| Compound | Symmetry | Case | Functional | Remark | γ$_{surf}$ [J/m²] |
|---|---|---|---|---|---|
| MgRu2O8 | P1 | (110) surface | r2SCAN+rVV10 | perhaps lowered by a distortion | 0.23 |
| Ga$_{2}$Y(10$\bar{1}$2) slab | P6/mmm, no. 191 | - | r²SCAN | - | 1.39 |
| HfSr$_{2}$Te$_{4}$(010) slab | Pbam, no. 55 | - | r2SCAN+rVV10 | - | 0.52 |
| MoCsOBr$_{3}$F$_{2}$(101) slab | P$\bar{1}$, no. 2 | - | r2SCAN+rVV10 | - | 0.16 |
| GeBr$_{2}$(001) slab | P4$_{2}$/mnm, no. 136 | - | r²SCAN | perhaps lowered by a distortion | 0.05 |
| Ga$_{4}$In$_{4}$Tl$_{2}$Te$_{19}$(210) slab | P$\bar{4}$, no. 81 | - | r²SCAN | - | 0.22 |
| Sc$_{3}$Te$_{2}$Se(001) slab | I4/mmm, no. 139 | - | r2SCAN+rVV10 | - | 0.34 |
| InRh$_{2}$Y(111) slab | Fm$\bar{3}$m, no. 225 | - | r²SCAN | - | 1.70 |
| GaZnBa$_{4}$N$_{4}$(101) slab | I4$_{1}$/amd, no. 141 | - | r2SCAN+rVV10 | - | 0.60 |
| Sc$_{6}$PtN$_{4}$(112) slab | I4/mmm, no. 139 | - | r²SCAN | - | 1.28 |
| HgCs$_{2}$SiTe$_{4}$(112) slab | C2/c, no. 15 | - | r2SCAN+rVV10 | perhaps lowered by a distortion | 0.28 |
| TiTl$_{5}$F$_{9}$(010) slab | Pmc2$_{1}$, no. 26 | - | r²SCAN | perhaps lowered by a distortion | 0.19 |
| Zn4B6O13 | I-43m | (211) surface | r²SCAN | - | 1.33 |
| In$_{2}$Cu$_{2}$Pd$_{5}$(100) slab | Cmmm, no. 65 | - | r²SCAN | - | 1.44 |
| In$_{11}$YN$_{12}$(110) slab | Cm, no. 8 | - | r2SCAN+rVV10 | - | 1.67 |
| Cu$_{3}$Ag$_{3}$P$_{2}$S$_{8}$(011) slab | P1, no. 1 | - | r²SCAN | - | 0.23 |